DFT results

Within r2SCAN ΔSCF on r2SCAN+rVV10 geometries, a surface Zr atom (bonded to 6 O; 1.8 Å below the adsorbate-free surface's top heavy atom) beside intact adsorbed Ti(NMe2)4 on hydroxylated monoclinic ZrO2(-111), with 4.5 bridging OH per nm² (coverage 0.75 per nm²) (remark: its lab check passed, but had no case like this; its calibration, in a metal, may not carry over; a bond of the surface opens; less sure for a transition metal in a compound) is found to have a Zr 3d5/2 core ionization energy (relative to the vacuum level of the surface with no adsorbate, calibrated using one experimental peak) of 186.23 eV.